DFT results

Compound  Case  Method  Remark  Result
transfer of one fluorine atom from adsorbed MoF₄ to the Mo/N-terminated β-Mo₂N(001) surface to leave adsorbed MoF₃  -  r2SCAN+rVV10//rev-vdW-DF2  this method puts whole depositions too far uphill; may include the slab's own magnetism  reaction energy (each species adsorbed separately) 0.55 eV
amorphous Al2O3 with 7.2 OH per nm²  reaction C4H10O3P* + H2 → BuPO3H2 + H* at a full inhibitor layer of butylphosphonic acid (bound by BuPO3H2 + OH* → PC4H10O3* + H2O; 5.4 per nm²), 1.11 nm² cell  r2SCAN+rVV10  this method missed its lab check on layers' densities and losses; one patch of a glass that a learned potential made; other bonds change too; the reference surface relaxed to a lower form; the slab has a lower form  reaction energy (from the separated reactants to the separated products) 2.76 eV; desorption energy of the gaseous product 1.11 eV
a-Si₂N₂O with NH₂, OH and NH surface densities of 1.7, 3.4 and 3.4 nm⁻²  reaction Hf(NMe2)4 → HfC8H24N4(H)* (in which the surface's O-H bond parts, with what it took from the surface in brackets; Hf(NMe2)4 = tetrakis(dimethylamido)hafnium), 1.18 nm² of surface per supercell  HSE06-D3(BJ)//r2SCAN+rVV10  not checked against measurements; its edge-sharing tetrahedra may be unusually reactive; one patch of a glass that a learned potential made; the slab has a lower form  reaction energy (from the separated reactants to the adsorbed products) -1.68 eV
the reaction cyclo[CH2CH2CH2CHCH2CH2CHCH]* → cod* + H* on Si-terminated PtSi(011) (axes b < a < c)  cod: 1,5-cyclooctadiene  r2SCAN+rVV10//rev-vdW-DF2  not checked against measurements  reaction energy (each species adsorbed separately) 0.16 eV
CHC* → C2* + H* on Al/Co-terminated CoAl(110)  -  r2SCAN+rVV10//rev-vdW-DF2  not checked against measurements; the program warned about an electronic state; the slab's lower magnetic state isn't used  reaction energy (each species adsorbed separately) 0.32 eV
cyclo[CCHCHCHCHCH]_ad + O_ad → cyclo[CCHCHCCHCH]_ad + OH_ad on the (110) surface of W  -  rev-vdW-DF2  not checked against measurements  reaction energy (each species adsorbed separately) 1.18 eV
the reaction W(CO)2* → W(CO)* + CO* on Si-terminated tetragonal WSi2(112)  -  r2SCAN+rVV10//rev-vdW-DF2  this method puts whole depositions too far uphill  reaction energy (each species adsorbed separately) 1.50 eV
bond scission of adsorbed CCOH that gives CCO* and H* on iridium (211)  -  RPBE//rev-vdW-DF2  not checked against measurements  reaction energy (each species adsorbed separately) -0.16 eV
dissociation of adsorbed Al(CH₂CHCH₂) into Al* and CH₂CHCH₂* on Al/Rh-terminated RhAl(110)  -  r2SCAN+rVV10//rev-vdW-DF2  this method puts whole depositions too far uphill  reaction energy (each species adsorbed separately) -0.02 eV
the reaction Rh(CH2CCH2)(CO)2* → Rh(CO)2* + CH2CCH2* on Si-terminated MnP-type RhSi(011) (axes b < a < c)  -  RPBE//rev-vdW-DF2  this method puts whole depositions too far uphill  reaction energy (each species adsorbed separately) -0.06 eV
amorphous HfO₂ surface bearing 6.7 OH groups per nm²  reaction O-H* + Hf(NMe2)4 → O-Hf(NMe2)3* + HNMe2 (Hf(NMe2)4 = tetrakis(dimethylamido)hafnium) at a full inhibitor layer of trimethoxy(propyl)silane (bound by Si(nPr)(OMe)3 + H* → SiC5H13O2* + CH4O; 2.5 per nm²), 1.19 nm² of surface per supercell  HSE06-D3(BJ)//r2SCAN+rVV10  not checked against measurements; one patch of a glass that a learned potential made  reaction energy (from the separated reactants to the adsorbed products) 0.83 eV; reaction energy (from the separated reactants to the separated products) 0.56 eV
*SiH₂F₂ → *SiHF₂ + *H on Mo₃Si(110) (Si-terminated)  -  RPBE//rev-vdW-DF2  not checked against measurements  reaction energy (each species adsorbed separately) 0.39 eV
H-covered Si0.5Ge0.5(001)-2×1  reaction H* + H* → H2(g) (recombinative desorption) at neighbouring atoms of two dimers in one row (Si-H and Si-H), 2.46 nm² cell  r2SCAN+rVV10  not checked against measurements; one random arrangement of the alloy  reaction energy (to the separated products) 2.34 eV; reaction energy (to the adsorbed products, before desorption) 2.30 eV; desorption energy of the gaseous product 0.04 eV
*SiH₂Cl → *SiHCl + *H on NiSi₂(111) (Si-terminated)  -  RPBE//rev-vdW-DF2  not checked against measurements  reaction energy (each species adsorbed separately) 0.06 eV
clean TiN (100) facet  reaction Ru(C6H6)(chd) → Ru(chd)* + C6H6* (and then C6H6 leaves to the gas; Ru(C6H6)(chd) = (benzene)(1,3-cyclohexadiene)ruthenium), 1.16 nm² of surface per supercell  rev-vdW-DF2//r2SCAN+rVV10  not checked against measurements  reaction energy (from the separated reactants to the adsorbed products) -1.55 eV; reaction energy (from the separated reactants to the separated products) -0.82 eV; desorption energy of the gaseous product 0.73 eV
Si₀.₇₅Ge₀.₂₅(001)-(2×1) at the Si in-plane lattice parameter (ε = −1.0%), otherwise clean  reaction Cl* + H* → HCl(g) (recombinative desorption) at neighbouring atoms of two dimers in one row (Ge-Cl and Ge-H), slab model with a 2.36 nm² lateral cell  rev-vdW-DF2//r2SCAN+rVV10  not checked against measurements; one random arrangement of the alloy  reaction energy (to the separated products) 1.45 eV; reaction energy (to the adsorbed products, before desorption) 1.04 eV; desorption energy of the gaseous product 0.42 eV